Computed values

formula	case	functional	remark	Gibbs energy rise at 25 °C (between the two points that set ωB97M-V's barrier) [kJ/mol]
acid hydrolysis of the Si-O bond in SiF3-OH by aqueous H3O⁺	1 M etchant, 3 more waters treated explicitly, associative channel	B3LYP-D4/C-PCM	this method missed its lab check; probably too high, as the hydronium must stay beside the bond	61.4